First-principles data

| Formula | Symmetry | System | Method | Remark | Result |
|---|---|---|---|---|---|
| hafnium interstitial in amorphous Si₃N₄ | - | net charge +2, mean of per-cell minimum-energy sites | DFT-r2SCAN | this method missed its lab check; a learned potential made the glass; the guest binds to a flaw of the glass in some cells | nearest-neighbour distance from Hf 2.04 Å |
| Ge | Fd-3m, #227 | Hf dopant at an Ge lattice site, 1/2⟨110⟩{001} Lomer edge dislocation,, Burgers vector 1/2⟨110⟩, line along ⟨110⟩, glide plane (001), core structure: 5/7 ring, one defect per 16.1 Å of line | DFT-r2SCAN | the crystal between the cell's cores is strongly sheared | d_min(Hf–X) in bulk, X = any neighboring atom, charge state 0 2.61 Å; net charge on the hafnium atom from Löwdin population analysis, for the bulk defect with total charge 0 0.92 e; ΔV_rel (bulk, q = 0) 14.4 Å^3 |